We ran optB88-vdW//r²SCAN+rVV10 on (1,3-cyclohexadiene)(p-cymene)ruthenium adsorbed on methylated amorphous SiO2 (a model of SiOCH), with 2.8 Si-CH3 and 1.4 OH per nm² (1.45 nm² cell) (remark: not checked against measurements; one patch of a glass that a learned potential made; the slab may have a lower form) and found that its molecular adsorption energy (negative if bound) is -1.23 eV.
When an O atom (neighbours Ga at 1.93 Å (which has 4 O), Ga at 2.00 Å (6 O), In at 2.23 Å (5 O), In at 2.55 Å (5 O); 2.48 Å from the defect) at an O vacancy (charge 0; the missing O was bonded to 1 In, 1 Ga and 2 Zn; nearest metals Zn at 1.8 Å, Ga at 1.9 Å, In at 2.0 Å, Zn at 2.5 Å and Zn at 3.7 Å) in amorphous InGaZnO4 (cooled at 270 K/ps) is calculated with r²SCAN (remark: such values missed their lab check; a learned potential made the glass; the sign means little, as η is near 1), the quadrupole coupling C_Q of ¹⁷O is 3.73 MHz and the field-gradient asymmetry η is 0.97.